Computed values

We ran HSE06 on r2SCAN geometries on a Zn atom (bonded to 4 O; 3.18 Å from the defect) at interstitial H (charge -1; as a hydroxyl; nearest metals Zn at 2.5 Å, In at 2.7 Å, Zn at 2.7 Å, Ga at 3.0 Å and Zn at 3.2 Å) in underdense amorphous InGaZnO₄ of density 5.24 g/cm³ (remark: such values missed their lab check; a learned potential made the glass; metals trap two of the electrons, and in HSE06 such forms are almost never as stable as charge +1; includes a lasting rearrangement of the glass) and found that its ⁶⁷Zn NMR quadrupolar coupling parameter C_Q is 18.5 MHz.
When an O atom (bonded to C, and to Zr of the surface) of intact adsorbed acetic acid on bare monoclinic ZrO2(-111) (coverage 0.75 per nm²) is calculated with r2SCAN ΔSCF on r2SCAN+rVV10 geometries (remark: not checked against measurements; at best metastable, as a reacted form is lower), the ΔBE(O 1s) vs. O bonded to C in AcOH(g) is -1.85 eV, the initial-state contribution to the oxygen 1s chemical shift from oxygen bonded to carbon in AcOH vapour is 0.22 eV and the O 1s final-state shift (screening part only) vs. C-bonded O in AcOH(g) is -2.07 eV.
When an O atom (in Cl4HMoO; bonded to H and Mo; donating an H bond to O) of the adsorbed product of the step O-H* + MoOCl4 → O-MoCl4(OH)* on α-cristobalite SiO2(101) with 4.9 single silanols per nm² (coverage 0.61 per nm²) is calculated with PBEsol ΔSCF on r2SCAN+rVV10 geometries (remark: its lab check passed, but had no case like this; the product may have lower forms), the O 1s XPS binding energy referred to the vacuum level of the surface before adsorption and calibrated to a single measured peak is 537.69 eV and the O 1s chemical shift referenced to the substrate's own O 1s line is -0.25 eV.
We ran optB88-vdW//rev-vdW-DF2 on Rh(CH₂CHCH₂)₃ on O-precovered Rh(111) (5.1 O/nm²) (lateral cell area: 1.57 nm²) (remark: the same calculation in rev-vdW-DF2 missed its lab check on clean surfaces; it may split as it lands) and found that its weakening of adsorption relative to the clean surface (positive if weaker) is -0.08 eV.
When the gas-phase reaction AlCl2(OiPr) → AlCl2(OH) + propene is calculated with CCSD(T)//PBE0-D3(BJ) (remark: not checked against measurements), the molar enthalpy of reaction, Δ_rH_m, at 298 K is 54.4 kJ/mol.
When an O atom (in C4O4W; bonded to C; O-C 1.15 Å; one of 3 alike) of reacted W(CO)6 (split into C4O4W (on Ir) and 2 × CO (on Ir)) on bare Ir(111) (coverage 0.98 per nm²) is calculated with r2SCAN on r2SCAN+rVV10 geometries (remark: other products may be lower), the Bader effective charge of oxygen in the ground state is -1.12 e, the net Bader charge of the core-ionized oxygen atom, core-hole charge included is -0.73 e, the adsorbate Bader electron gain in the core-hole state (overstates charge transfer) is 0.89 and the CLS_max − CLS_min for O 1s over like atoms (initial state) is 0.50 eV.
When the reaction BHBr2* → BHBr* + Br* on W(110) is calculated with optB88-vdW//rev-vdW-DF2 (remark: not checked against measurements), the energy change of the surface reaction, each species adsorbed on its own is -1.05 eV.
When HfCl4 adsorbed on a full inhibitor layer of aniline (bound by aniline + OH* → C6H6N* + H2O; 4.2 per nm²), less one molecule per cell, on OH-terminated amorphous HfO₂ (6.7 OH nm⁻²) (slab cell with a surface area of 1.19 nm²) is calculated with transition-state theory on ωB97M-V//r2SCAN+rVV10 (remark: not checked against measurements; it binds more strongly between the inhibitors; one patch of a glass that a learned potential made; rates may be too high at low temperature; with estimated vibrations), the Arrhenius parameter Ea of molecular desorption at 250 °C is 0.93 eV, the common logarithm of k_des in s⁻¹ for the molecularly adsorbed species leaving intact at 150 °C is 7.5, the common logarithm of k_des in s⁻¹ for the molecularly adsorbed species leaving intact at 250 °C is 9.6 and the common logarithm of k_des in s⁻¹ for the molecularly adsorbed species leaving intact at 350 °C is 11.1.
When an O atom (bonded to 3 Hf at 2.04 to 2.12 Å; 2.8 Å from the defect's centre; 4.5 Å into the monoclinic HfO2(010) from the electrode's outer plane) at Cl on O's site (2.1 Å into the monoclinic HfO2(010) from the electrode's outer plane) in a stack of monoclinic-phase HfO₂(010) capacitor with W(110) electrodes and 5.6 excess O atoms per nm² is calculated with PBEsol ΔSCF on r2SCAN geometries (remark: atoms' shifts narrowly missed their lab check; one small model of the interface; includes a wider rearrangement of the stack; atoms move off their sites; the oxide's binding energies are probably too high), the binding energy of the oxygen 1s core level from the Fermi energy, calibrated using one experimental line is 531.08 eV.
We ran rev-vdW-DF2 on the step in which adsorbed CH₃CN and adsorbed O react to give adsorbed CH₂CN and adsorbed OH on Co(0001) (remark: not checked against measurements) and found that its energy change of the surface reaction, each species adsorbed on its own is 0.70 eV.
We ran harmonic transition-state theory on r2SCAN+rVV10//rev-vdW-DF2 on SiH₂OCH(CH₃)₂_ad → SiHOCH(CH₃)₂_ad + H_ad on TiSi₂(021) (C49 phase, Si termination, axes b > c > a) (remark: the same calculation in rev-vdW-DF2 missed its lab check on barriers) and found that its base-10 logarithm of the forward reaction rate constant in s⁻¹ at 200 °C is 7.5, its base-10 logarithm of the forward reaction rate constant in s⁻¹ at 300 °C is 8.5 and its base-10 logarithm of the forward reaction rate constant in s⁻¹ at 400 °C is 9.1.
We ran optB88-vdW//rev-vdW-DF2 on ditantalum silicide (I4/mcm) (remark: not checked against measurements) and found that its Gibbs free energy of formation at 200 °C (harmonic approximation) is -0.434 eV/atom, its Gibbs free energy of formation at 300 °C (harmonic approximation) is -0.430 eV/atom and its Gibbs free energy of formation at 400 °C (harmonic approximation) is -0.425 eV/atom.
When platinum (Fm-3m) (under (111)[-1-12] shear, all other stress components relaxed) is calculated with DFT (r2SCAN) (remark: a lower, probably false magnetic state was set aside), the shear modulus G at small strain is 45 GPa.
When tetragonal (P42/nmc) Hf0.25Zr0.75O2 with Y on 12.5% of the cation sites and compensating vacancies on 3.12% of the O sites (stress-free, one quasi-random Zr21Hf7Y4O62 cell) is calculated with hybrid DFT (HSE06) (remark: not checked against measurements; the tetragonal cell is distorted, and is tetragonal only on average), the calculated electronic band gap (counting any defect levels) is 5.6 eV.
We ran scalar-relativistic CCSD(T) on a free pair of neutral krypton and barium atoms (lowest-energy electronic solution found, vs. two non-interacting atoms) (remark: not checked against measurements) and found that its pair potential V(r) at r = 0.4 Å is 5410.3 eV, its pair potential V(r) at r = 0.45 Å is 3849.2 eV, its pair potential V(r) at r = 0.5 Å is 2845.1 eV, its pair potential V(r) at r = 0.6 Å is 1660.8 eV, its pair potential V(r) at r = 0.7 Å is 994.7 eV and its pair potential V(r) at r = 0.8 Å is 608.1 eV.
When the aqueous cleavage of the Si-N bond of Si(NHSiH3)F2-NHSiH3 (a cluster model of silicon nitride) by HF (3 further explicit waters, etchant at 1 mol/L, associative path) is calculated with LC-ωPBE-D3(BJ)/SMD//B3LYP-D4 (remark: this method missed its lab check; no saddle was found, so a constrained structure stands in for it), the Gibbs free energy of TS3 (Si-N bond cleavage) relative to the separated reactants at 25 °C is 10.1 kJ/mol.